Calculated properties

monoclinic Mo$_{3}$S$_{3}$Se$_{2}$Te [Cm], -0.75% isotropic strain within the (001) plane
functional: r2SCAN+D3(BJ)
softest optical mode frequency at q = 0 (negative if unstable): 98.57 cm-1

trigonal Ga$_{2}$BP$_{3}$ [P3m1], -1.5% isotropic strain within the (0001) plane
functional: DFT (r2SCAN)
softest optical mode frequency at q = 0 (negative if unstable): 84.00 cm-1
Tr(κ$_{L}$)/3 at 300 K: 39.10 W m⁻¹ K⁻¹
lattice contribution to the thermal conductivity normal to the c axis at 300 K: 38.92 W m⁻¹ K⁻¹
lattice thermal conductivity κ$_{L}$ along c at 300 K: 39.45 W m⁻¹ K⁻¹
orientation-averaged phonon thermal conductivity at 300 K for isotopically pure material: 41.64 W m⁻¹ K⁻¹

orthorhombic ZrVB$_{4}$ [Immm]
functional: DFT-PBEsol
softest optical mode frequency at q = 0 (negative if unstable): 241.3 cm-1
λ: 0.286
average distance an electron travels between collisions at 300 K: 10.06 nm

trigonal Ti$_{2}$PtS$_{4}$Se$_{2}$ [P3m1], with the lattice vectors of Hf$_{2}$PtS$_{4}$Se$_{2}$
functional: r2SCAN+D3(BJ)
softest optical mode frequency at q = 0 (negative if unstable): 18.09 cm-1